amorphous In-Zn mixed oxide with a molar In-to-Zn ratio of 1:1, O atom (bonded to 3 In and 1 Zn; 2.91 Å from the defect) at an O vacancy (charge 0; the missing O was bonded to 2 In and 1 Zn; nearest metals In at 1.7 Å, Zn at 2.0 Å, In at 2.2 Å, In at 3.1 Å and Zn at 3.8 Å); DFT-r2SCAN (remark: not checked against measurements; a learned potential made the glass; with the core hole its sign may differ); initial-state O 1s core-level shift (CLS) from the mean O binding energy in the defect-free film 0.10 eV; initial-state O 1s core-level binding energy shift relative to the same atom in the defect-free structure 0.16 eV
amorphous InGaZnO4 (a-InGaZnO4), O atom (bonded to 2 In and 1 Zn; 3.68 Å from the defect) at an O vacancy (charge 0; the missing O was bonded to 3 In; nearest metals In at 1.7 Å, In at 1.8 Å, In at 2.1 Å, Zn at 3.1 Å and In at 3.2 Å); DFT-r2SCAN (remark: not checked against measurements; a learned potential made the glass; with the core hole its sign may differ); initial-state O 1s core-level shift (CLS) from the mean O binding energy in the defect-free film -0.60 eV; initial-state O 1s core-level binding energy shift relative to the same atom in the defect-free structure -0.10 eV